{"compound": "VNi2Si", "space_group": "P2_1/m, no. 11", "method": "r²SCAN", "average DOS within approximately ±0.2 eV of the Fermi level [states/eV per atom]": 0.623}
{"compound": "RuRh8", "space_group": "I4/mmm, no. 139", "system": "+2% biaxial strain in the (001) plane, other dimensions held", "method": "r²SCAN", "average DOS within approximately ±0.2 eV of the Fermi level [states/eV per atom]": 1.143, "strain energy [meV/atom]": 20.43, "average in-plane stress (tensile positive) [GPa]": 11.65}
{"compound": "CoNi5", "space_group": "P4/mmm, no. 123", "system": "+0.5% biaxial strain in the (001) plane", "method": "optB86b-vdW", "average DOS within approximately ±0.2 eV of the Fermi level [states/eV per atom]": 1.397, "spin polarisation of the electronic states near the Fermi level [%]": -76.04, "largest local spin magnetic moment μ_spin [μB]": 1.657}
{"compound": "Rh2CoGe", "space_group": "I4/mmm, no. 139", "method": "HSE06", "average DOS within approximately ±0.2 eV of the Fermi level [states/eV per atom]": 0.256, "spin polarisation of the electronic states near the Fermi level [%]": 8.70, "largest local spin magnetic moment μ_spin [μB]": 2.236}
{"compound": "Au4B", "space_group": "R-3m, no. 166", "method": "LDA", "average DOS within approximately ±0.2 eV of the Fermi level [states/eV per atom]": 0.344}
{"compound": "Ag2Zn3Ga3", "space_group": "R32, no. 155", "method": "r²SCAN", "average DOS within approximately ±0.2 eV of the Fermi level [states/eV per atom]": 0.173}
{"compound": "Hf3GeO", "space_group": "Cmcm", "system": "+2.4% uniaxial strain along [100], other dimensions held", "method": "r²SCAN", "average DOS within approximately ±0.2 eV of the Fermi level [states/eV per atom]": 0.293, "strain energy [meV/atom]": 7.012, "stress along the uniaxial loading direction (positive for tension) [GPa]": 5.873}
{"compound": "MoAu4Ni3", "space_group": "I4/mmm, no. 139", "system": "at 6 GPa", "method": "PBEsol", "average DOS within approximately ±0.2 eV of the Fermi level [states/eV per atom]": 1.316, "spin polarisation of the electronic states near the Fermi level [%]": -9.15, "largest local spin magnetic moment μ_spin [μB]": 0.135}
{"compound": "Nb3Sn2", "space_group": "P4/mbm, no. 127", "method": "r2SCAN-L", "average DOS within approximately ±0.2 eV of the Fermi level [states/eV per atom]": 0.736}
{"compound": "L1₁-ordered PtCu", "method": "rMGGAC", "average DOS within approximately ±0.2 eV of the Fermi level [states/eV per atom]": 0.424, "Fermi velocity averaged over the Fermi surface [10⁵ m/s]": 7.427}
{"compound": "wurtzite manganese monotelluride", "system": "-1% biaxial strain in the (10-10) plane", "method": "LDA", "remark": "not the ground state", "average DOS within approximately ±0.2 eV of the Fermi level [states/eV per atom]": 0.753, "Fermi velocity averaged over the Fermi surface [10⁵ m/s]": 1.454, "spin polarisation of the electronic states near the Fermi level [%]": -68.46, "largest local spin magnetic moment μ_spin [μB]": 4.165, "measured": "unstrained MnTe (NiAs type, P63/mmc): ordered moment 5 μB (for Mn)"}
{"compound": "Ti2CuAl", "space_group": "Pmmm, no. 47", "system": "at 8 GPa", "method": "PBEsol", "average DOS within approximately ±0.2 eV of the Fermi level [states/eV per atom]": 0.828}